Computed values

Calculations on Ta3Nb2Te4 [Cm] with MACE-MPA-0 (machine-learned potential) (remark: doubtful: the cell and its end members may not have kept one structure) yield a Nb5Te4–Ta5Te4 mixing energy (I4/m endmembers as reference) of 17.87 meV atom⁻¹.